DFT results

ferroelectric LiTaO3 in R3c; r2SCAN; softest optical mode frequency at q = 0 (negative if unstable) 144.8 1/cm; directionally averaged lattice thermal conductivity κ_L at room temperature 6.917 W/(m K); κ_L (⊥ c, 300 K) 6.031 W/(m K); isotropic average of the lattice thermal conductivity tensor at room temperature in the absence of isotopic disorder 6.930 W/(m K); vs observed: thermal conductivity 4.4 W/(m K) (298 K), thermal conductivity 4.2 W/(m K) (single crystal)
Sn3C2Si3 in P3m1; r2SCAN; softest optical mode frequency at q = 0 (negative if unstable) -28.39 1/cm
CsCl-type MnPd, (001) in-plane biaxial strain of +2.4%, no out-of-plane cell relaxation; HSE06 (remark: not the ground state); softest optical mode frequency at q = 0 (negative if unstable) 172.8 1/cm
SrW2O6 in #12; PBEsol; softest optical mode frequency at q = 0 (negative if unstable) 110.8 1/cm
InAl3N2As2 in #156; PET-OMAD-S (machine-learned potential); softest optical mode frequency at q = 0 (negative if unstable) 39.86 1/cm
Au2AgZn in #123; HSE03; softest optical mode frequency at q = 0 (negative if unstable) 60.91 1/cm
SrCaO2 in #123; r2SCAN; softest optical mode frequency at q = 0 (negative if unstable) 157.2 1/cm; directionally averaged lattice thermal conductivity κ_L at room temperature 8.331 W/(m K); κ_L (⊥ c, 300 K) 8.607 W/(m K); isotropic average of the lattice thermal conductivity tensor at room temperature in the absence of isotopic disorder 8.383 W/(m K)
Au2Ni3Sn2 in R-3m; MACE-MPA-0 (machine-learned potential); softest optical mode frequency at q = 0 (negative if unstable) 57.54 1/cm
TaNbV3 in Cm, at 3 GPa; PBEsol; softest optical mode frequency at q = 0 (negative if unstable) 137.9 1/cm
Rb2AuCuS2 in C2/m; PBEsol; softest optical mode frequency at q = 0 (negative if unstable) 37.22 1/cm; mean high-frequency relative permittivity 4.846; n_∞ (orientational average) 2.201
LaBr2I in R-3m; vdW-DF-cx; softest optical mode frequency at q = 0 (negative if unstable) 38.13 1/cm
AgLaRu2Ge2 in P4mm; PBEsol; softest optical mode frequency at q = 0 (negative if unstable) 69.77 1/cm
Sc3Ga2Al2N7 in #166; r2SCAN; softest optical mode frequency at q = 0 (negative if unstable) 83.72 1/cm
GaAl3P3Sb in Pmm2; r2SCAN+D4; softest optical mode frequency at q = 0 (negative if unstable) 71.84 1/cm
Hf2NbIrO8 in #35; PBEsol; softest optical mode frequency at q = 0 (negative if unstable) 60.00 1/cm
ZrCr5Ga2 in #115; PBEsol; softest optical mode frequency at q = 0 (negative if unstable) 125.1 1/cm
LiHgI3 in C2/m; r2SCAN+D3(BJ); softest optical mode frequency at q = 0 (negative if unstable) 16.20 1/cm
WMoSiGe3 in Cm; HSEsol; softest optical mode frequency at q = 0 (negative if unstable) 132.2 1/cm
Ag2InAlS2Se2 in #1; HSE06; softest optical mode frequency at q = 0 (negative if unstable) 34.95 1/cm
magnesium gallium selenide (MgGa2Se4) in #166; rev-vdW-DF2; softest optical mode frequency at q = 0 (negative if unstable) 32.79 1/cm
L12 TiCo3 in #221, -1.5% equibiaxial strain in (001); PBEsol (remark: doubtful: the cells may be in different spin or electronic states, so their differences needn't come from the stated change); softest optical mode frequency at q = 0 (negative if unstable) 207.1 1/cm
Pb2Fe2OS2F2 in #139, (001) in-plane biaxial strain of -3%, no out-of-plane cell relaxation; PBEsol; softest optical mode frequency at q = 0 (negative if unstable) 52.32 1/cm
MgNbVO2F8 in #8; r2SCAN+D3(BJ); softest optical mode frequency at q = 0 (negative if unstable) 42.51 1/cm
Mg2CdZnS4 in #111; r2SCAN+D3(BJ)-ATM; softest optical mode frequency at q = 0 (negative if unstable) 69.66 1/cm; mean high-frequency relative permittivity 4.544; n_∞ (orientational average) 2.132; birefringence n_∥ − n_⊥ relative to the optic axis -0.028
Rh2ZnGe in P4/mmm; BEEF-vdW; softest optical mode frequency at q = 0 (negative if unstable) 90.84 1/cm
MgSn3S2Se2 in #160; PBEsol; softest optical mode frequency at q = 0 (negative if unstable) 46.28 1/cm
GaSF in #160; rVV10; softest optical mode frequency at q = 0 (negative if unstable) 102.7 1/cm
Heusler TiPd2Sn in Fm-3m; HSE06; softest optical mode frequency at q = 0 (negative if unstable) 94.82 1/cm
Al4AsSb3 in Amm2; r2SCAN; softest optical mode frequency at q = 0 (negative if unstable) 55.59 1/cm; directionally averaged lattice thermal conductivity κ_L at room temperature 42.01 W/(m K); isotropic average of the lattice thermal conductivity tensor at room temperature in the absence of isotopic disorder 43.38 W/(m K)
ScIn3BN5 in #160; HSE06; softest optical mode frequency at q = 0 (negative if unstable) -330.5 1/cm
SnGe13 in #119; PBEsol; softest optical mode frequency at q = 0 (negative if unstable) 42.56 1/cm; directionally averaged lattice thermal conductivity κ_L at room temperature 23.60 W/(m K); κ_L (⊥ c, 300 K) 27.30 W/(m K); isotropic average of the lattice thermal conductivity tensor at room temperature in the absence of isotopic disorder 25.56 W/(m K)
InSbSeTe2 in #12; r2SCAN+D3(BJ); softest optical mode frequency at q = 0 (negative if unstable) 39.39 1/cm